According to DFT-PBE, zinc-blende gallium phosphide (F-43m) has an electron effective mass of 0.32 electron masses. Experiment gives it an electron mass of 0.35 m_e (zincblende).

According to DFT-PBEsol, TiSi$_{2}$C$_{3}$ (P3m1) (remark: doubtful) has an electron effective mass of 0.83 electron masses.

At the RPBE+D3 level, Ga2AlN3 (Imm2) shows an electron effective mass of 0.22 electron masses.

At the WC level, magnesium telluride (F-43m) shows an electron effective mass of 0.17 electron masses.

At the WC level, K2PdBr4 (P4/mmm) (+3% uniaxial strain along [001], other dimensions held) shows an electron effective mass of 0.79 electron masses.

At the revPBE level, rock-salt barium telluride shows an electron effective mass of 0.28 electron masses.

According to DFT-PBEsol, hexagonal lanthanum oxysulfide (+1.6% biaxial strain in the (0001) plane) has an electron effective mass of 0.93 electron masses.

At the DFT-PBEsol level, Na$_{3}$Y$_{2}$LuS$_{6}$ (C2/m) (remark: doubtful) shows an electron effective mass of 0.52 electron masses.

At the DFT (r2SCAN) level, Al$_{2}$BP$_{3}$ (I-4m2) shows an electron effective mass of 0.34 electron masses.

At the DFT (LDA) level, InBN$_{2}$ (P-4m2) shows an electron effective mass of 0.18 electron masses.

According to DFT (r2SCAN), cuprite cuprous oxide (at 16 GPa) has an electron effective mass of 0.96 electron masses. As measured, Cu2O (Pn-3m) at ambient pressure has an electron mass of 1 m_e.

At the rSCAN level, 3C-silicon carbide (F-43m) (+2.4% uniaxial strain along [110]) (remark: doubtful: differences from other cells or methods may come from unequal k-meshes, smearings or other settings) shows an electron effective mass of 0.30 electron masses. Measurements on unstrained SiC (3C, F-43m) find an electron mass of 0.32 m_e (conductivity).

At the AM05 level, rutile SnO2 (P42/mnm) (+3% biaxial strain in the (001) plane, other dimensions held) shows an electron effective mass of 0.17 electron masses. Measurements on unstrained SnO2 (P42/mnm) find an electron mass of 0.3 m_e (density-of-states).

At the DFT-PBEsol level, cubic indium phosphide (F-43m) (-1.5% uniaxial strain along [001]) shows an electron effective mass of 0.05 electron masses. When unstrained InP (F-43m) is measured, the electron mass is 0.08 m_e (300 K).

At the DFT (r2SCAN) level, wurtzite cadmium sulfide shows an electron effective mass of 0.15 electron masses. In experiments on CdS (P63mc), the electron mass is 0.2 m_e (300 K).

According to DFT-PBE, CaCd$_{2}$P$_{2}$ (P-3m1) has an electron effective mass of 0.12 electron masses.